First-principles data

Calculations on a C atom (bonded to 3 F and C) of intact adsorbed CF3COOH on a-HfO2 with OH coverage of 6.7 nm⁻² (θ = 0.84 nm⁻²) with r²SCAN ΔSCF on r²SCAN+rVV10 geometries (remark: its lab check passed, but had no case like this; one small patch, and a learned potential made the glass; at best metastable, as a reacted form is lower; a bond of the surface opens) yield a core-level C 1s binding energy (from the vacuum level of the adsorbate-free surface, calibrated to one measured line) of 296.63 eV. With ωB97M-V//ωB97X-D3(BJ), we obtain for gaseous SbClBr2 (name: dibromochloroantimony) a Sb 5p share of the extra electron's orbital in the relaxed anion of 74 %, a Br 4p share of the extra electron's orbital in the relaxed anion of 17 %, a Cl 3p share of the extra electron's orbital in the relaxed anion of 7 % and a root-mean-square radius of the extra electron's orbital in the relaxed anion of 2.0 Å. With RPBE//rev-vdW-DF2, we obtain for SiI3N(CH3)2 adsorbed on Si-terminated C54-TiSi2(111) (remark: the same calculation in rev-vdW-DF2 missed its lab check) an adsorption energy (negative if bound) of 0.43 eV and a formation energy (against CH4(g), NH3(g), SiH4(g), HI(g) and H2(g)) of 0.64 eV. With HISS, we obtain for interstitial fluorine in amorphous indium gallium zinc oxide (In:Ga:Zn = 1:3:2) (site occupied as fluoride at defect charge -1, F bound 2.03 Å from Zn and 2.03 Å from Ga, electron chemical potential at the CBM, ½F2 reference state) (remark: a learned potential made the glass; not checked against measurements; one site in one model) a formation energy (charge -1) of -4.00 eV. Calculations on Mo(CO)2(ads) → Mo(CO)(ads) + CO(ads) on Mo(110) with harmonic transition-state theory on RPBE//rev-vdW-DF2 (remark: an earlier saddle may be higher; the saddle is mainly another motion than the bond's breaking) yield a log10 of the forward rate constant in s⁻¹ (200 °C) of 8.8, a log10 of the forward rate constant in s⁻¹ (300 °C) of 9.6, a log10 of the forward rate constant in s⁻¹ (400 °C) of 10.1 and a log10 of the backward rate constant in s⁻¹ (300 °C, per site at unit coverages) of 12.0. Calculations on dicarbonyl(cyclopentadienyl)cobalt adsorbed on a full inhibitor layer of aniline (bound by aniline → C6H6N* + ½ H2; 1.9 per nm²), less one molecule per cell, on clean (0001) facet of Ru (1.57 nm² supercell) with r²SCAN+rVV10 (remark: not checked against measurements) yield a molecular adsorption energy (negative if bound) of -4.00 eV. Calculations on ZrO2 (polar orthorhombic Pca2₁) doped with Y on 6.25% of the cation sublattice and charge-balanced by vacancies on 1.56% of O sites ((001) film, +3% biaxial strain, one Zr30Y2O63 SQS) with r²SCAN+rVV10 yield a mean Born effective charge of Y of 3.96 e, a mean Born effective charge of Zr of 5.33 e and a mean Born effective charge of O of -2.67 e. With RPBE, we obtain for Ti_ad on Si-terminated TiSi(110) (FeB prototype) (surface atoms displaced to the lowest-energy structure found in the as-cut cell) (remark: the same calculation in r2SCAN missed its lab check on pure metals' adatoms; its lowest form is Ti on Si's site plus Si adatom; uses lower magnetic states in which it wasn't relaxed; this form of the face wouldn't be stable in equilibrium) a migration barrier (along [001]) of 1.24 eV, an activation energy of diffusion, formation plus migration (along [001], stoichiometric crystal at 300 °C) of 2.23 eV and a migration barrier counted from the lowest metastable state on its path (along [001]) of 0.95 eV. With r²SCAN, we obtain for a Zn atom (bonded to 5 O; to 4 O without the defect; 3.97 Å from the defect) at an O vacancy (charge +2; the missing O was bonded to 3 In; nearest metals In at 2.1 Å, In at 2.2 Å, In at 2.2 Å, Zn at 3.0 Å and In at 3.2 Å) in a-InGaZnO4 (remark: such values missed their lab check; a learned potential made the glass) a quadrupole coupling C_Q of ⁶⁷Zn of -16.0 MHz and a field-gradient asymmetry η of 0.62. Calculations on the reaction SiHCl3(g) → SiHCl2* + Cl* (dissociative adsorption; SiHCl2 goes to the C atom and Cl to the Si atom) at an atom of a step's edge and a top atom bonded to it (bare C and bare Si) on bilayer-stepped 4H-SiC(0001), otherwise H-saturated (2.62 nm² surface cell) with ωB97M-V//r²SCAN+rVV10 (remark: not checked against measurements) yield an adsorption energy before reaction (negative if bound) of -0.75 eV and a reaction energy (from the separated reactants to the product) of -2.84 eV. With r²SCAN + harmonic transition-state theory, we obtain for migration of the fluorine interstitial in cubic tungsten (W) (Pm-3n) (P_F2 = 1 bar, hypothetical dilute solution with compound formation suppressed) (remark: not checked against measurements) a log10 of the permeability in atoms/(m s) (100 °C) of -18.1, a log10 of the permeability in atoms/(m s) (400 °C) of -2.2 and a log10 of the permeability in atoms/(m s) (800 °C) of 5.2. Calculations on interstitial F in β-Ga2O3 (C2/m) with r²SCAN with HSE06 band edges (remark: a lower state may be missing) yield a zero phonon line (electron capture at charge 0) of 2.66 eV, a relaxation energy (electron capture at charge 0) of 1.55 eV, a mean phonon energy (electron capture at charge 0) of 70 meV, a lower bound on the Huang Rhys factor (electron capture at charge 0) of 22.1, a classical barrier to nonradiative capture (electron capture at charge 0) of 0.20 eV and an emission width at 300 K (electron capture at charge 0) of 0.83 eV. Calculations on an In atom (bonded to 5 O at 2.08 to 2.24 Å) in a-In2O3 (quenched sample no. 1, free of defects) with r²SCAN (remark: such values missed their lab check, which had only other elements; a learned potential made the glass; the sign means little, as η is near 1) yield a quadrupole coupling C_Q of ¹¹⁵In of -269 MHz and a field-gradient asymmetry η of 0.97. Calculations on the reaction 1/2 O2(g) → O(surface) on copper (110) surface, bare before adsorption, with 5.6 × 10¹⁴ O atoms/cm² adsorbed (0.72 nm² surface cell) with RPBE//r²SCAN+rVV10 (remark: r2SCAN+rVV10 missed its lab check; a rebuilt layer, which a real surface needn't reach) yield a mean reaction energy (from zero up to this coverage) of -1.51 eV and a mean reaction energy (from 2.8 per nm² up to this coverage) of -1.60 eV. Calculations on a surface O atom (bonded to 2 Si; 2.9 Å below the adsorbate-free surface's top heavy atom) beside reacted acetylacetone (enol) (turned into C6H11O2 (with CH3 from the slab, on Si)) on am-SiO2 with a surface concentration of 4.1 Si-CH3 moieties per nm² (θ = 0.69 nm⁻²) with HSE06 ΔSCF on r²SCAN+rVV10 geometries (remark: its lab check passed, but had no case like this; one small patch, and a learned potential made the glass; other products may be lower) yield a core-level O 1s binding energy (from the vacuum level of the adsorbate-free surface, calibrated to one measured line) of 537.30 eV and a core-level O 1s binding-energy shift (relative to the substrate's own line) of 0.02 eV. Calculations on ZrCp(NMe2)3 adsorbed on Si(110), with one H on each top Si atom (molecularly adsorbed at 0.80 per nm²) with rev-vdW-DF2//r²SCAN+rVV10 (remark: not checked against measurements) yield an adsorption energy (negative if bound) of -0.59 eV. Calculations on the aqueous conversion of [Co(OH)3(H2O)3] (octahedral, singlet) to [Co(OH)3(H2O)] (tetrahedral, quintet) (balanced with H2O(l)) with PBE0-D3(BJ)/SMD//B3LYP-D4 with no outer waters (remark: not checked against measurements) yield a standard Gibbs energy change at 25 °C of -51.7 kJ/mol. With RPBE on r²SCAN geometries, we obtain for Au_Ni in cubic nickel monoaluminide (NiAl) (Pm-3m) (remark: not checked against measurements) a solution energy (against bulk Au and bulk Ni) of 1.04 eV. Calculations on gaseous TaMe3 (name: trimethyltantalum) with PBE0-D3(BJ)//ωB97X-D3(BJ) (remark: not checked against measurements; a ground state's spin is unsure) yield a vertical ionization energy of 6.31 eV, an adiabatic ionization energy of 6.06 eV, a vertical electron affinity of 0.11 eV, an adiabatic electron affinity of 0.24 eV and an anion vertical detachment energy of 0.41 eV. Calculations on C_i in face-centered cubic rhodium (most stable configuration on the diffusion path) with RPBE (remark: the same calculation in PBEsol missed its lab check) yield an isotropic principal value of the elastic dipole (positive if it expands the crystal) of 12.2 eV. Calculations on an antiparallel bilayer of PtS2 in AbC AcB stacking (sites lettered from the bottom, anions in capitals, doped by two symmetric gates, carriers at 300 K, atoms held fixed) with rev-vdW-DF2 (remark: not checked against measurements; rough if the carriers fill a light pocket) yield a Fermi level minus the valence band maximum with 3×10¹³ holes per cm² of 23 meV, a Fermi level minus the valence band maximum with 1×10¹³ holes per cm² of 56 meV, a Fermi level minus the valence band maximum with 0.3×10¹³ holes per cm² of 88 meV, a Fermi level minus the conduction band minimum with 0.3×10¹³ electrons per cm² of -60 meV, a Fermi level minus the conduction band minimum with 1×10¹³ electrons per cm² of -25 meV and a Fermi level minus the conduction band minimum with 3×10¹³ electrons per cm² of 14 meV. Calculations on a Co atom (bonded to 7 C, and to 2 Ir of the surface) of intact adsorbed CoCp(CO)2 on p(2×2)-O/Ir(111) (0.25 ML, fcc hollow) (θ = 0.98 nm⁻²) with r²SCAN+rVV10 (remark: partly dissociated, with a bond stretched by over 18%; at best metastable, as a reacted form is lower; a bond of the surface opens) yield a shortest bond length Co-C of 1.98 Å, a longest bond length Co-C of 2.22 Å, a shortest bond length Co-Ir (to the surface) of 2.53 Å, a longest bond length Co-Ir (to the surface) of 2.78 Å and a height above the adsorbate-free surface's top heavy atom of 0.9 Å. Calculations on tetrakis(dimethylamido)titanium adsorbed on a full inhibitor layer of acetic acid (bound by AcOH + NH2* → C2H3O2* + NH3; 4.3 per nm²) on amorphous Si3N4, surface groups: 4.3 NH2/nm² + 4.3 NH/nm² (A = 1.16 nm², P = 10 Pa) with transition-state theory on HSE06-D3(BJ)//r²SCAN+rVV10 (remark: not checked against measurements; one patch of a glass that a learned potential made; the slab has a lower form; with estimated vibrations) yield a log10 of the equilibrium fractional coverage by the intact molecule, ignoring reactions (250 °C) of -7.7. With CCSD(T)//ωB97X-D3(BJ), we obtain for gaseous MoO2EtCl (name: chloro(ethyl)dioxomolybdenum) (remark: not checked against measurements) a vertical ionization energy of 10.62 eV, an adiabatic ionization energy of 9.94 eV, a vertical electron affinity of 1.35 eV, an adiabatic electron affinity of 2.09 eV and an anion vertical detachment energy of 2.44 eV.